Formula, Symmetry, System, Method, Remark, Result
CuAuHgSiSe4, I-4, -, BEEF-vdW, -, calculated band gap 0.0 eV
TiW3CN3, P-6m2, -, GGA-PBEsol, -, stiffness matrix element C33 899.0 GPa; stiffness matrix element C44 254.3 GPa; Voigt-Reuss-Hill Poisson ratio ν_VRH 0.219; isotropic aggregate V_P 7.341 km/s; isotropic aggregate V_S 4.402 km/s; Θ_D (elastic) 675.0 K
GaIn2B2N5, Cm, -, r2SCAN+D3(BJ), -, calculated band gap 1.4 eV
hcp argon, P63/mmc, at 2 GPa, PET-OMat-S+D3(BJ) (machine-learned potential), without LO-TO splitting, highest-frequency Γ mode without LO–TO splitting 121 1/cm
Hg3Zn2Te5, I-4m2, -, Stillinger-Weber (force field), without LO-TO splitting, highest-frequency Γ mode without LO–TO splitting 258 1/cm
Ca2ZrO4, Pbam, -, GGA-PBEsol, -, K_0 132 GPa
Au2SbTe, P-6m2, -, GGA-PBEsol, -, volume 24 Å^3/atom
Al3BN2P2, P-4m2, -, GGA-PBEsol, -, isotropic shear modulus μ (Hill approximation) 91.88 GPa; VRH Young's modulus 229.3 GPa; stiffness matrix element C11 297.4 GPa; stiffness matrix element C12 47.23 GPa; stiffness matrix element C13 116.1 GPa
ScPtGa, P63/mmc, -, GGA-PBEsol, -, heat of formation -1.1 eV per atom
Cs5AgCl4, I4/mmm, -, PET-MAD-S 1.6 (machine-learned potential), -, isotropic shear modulus μ (Hill approximation) 6.27 GPa; VRH Young's modulus 16.20 GPa; stiffness matrix element C11 21.00 GPa; stiffness matrix element C12 13.91 GPa; stiffness matrix element C13 4.07 GPa; stiffness matrix element C33 30.15 GPa
YCu4Zn2, I4/mmm, +1.5% biaxial strain in the (001) plane, HSE, -, electronic DOS in a window of about ±0.2 eV centered on the Fermi energy 0.398 states/eV per atom; total energy per atom referenced to zero strain 4.370 meV per atom; half-trace of the in-plane stress tensor (compression negative) 2.867 GPa
Zr3C2, R-3c, -, r2SCAN+SOC, -, volume 15 Å^3/atom
PtNi2Co3, P4/mmm, -, BEEF-vdW, -, magnetic moment 1.2 μB per atom
PdCuZn2, Pmmn, -, r²SCAN, -, electron-phonon coupling constant λ 0.313; electron mean free path at 300 K 15.31 nm
MgMoBr6, R-3, -, GGA-PBEsol, -, heat of formation -1.0 eV per atom
potassium hexafluoroplatinate(V), R-3, -, SevenNet-l3i5 (machine-learned potential), -, stiffness matrix element C44 6.39 GPa; Voigt-Reuss-Hill Poisson ratio ν_VRH 0.289; isotropic aggregate V_P 2.323 km/s; isotropic aggregate V_S 1.266 km/s; Θ_D (elastic) 168.9 K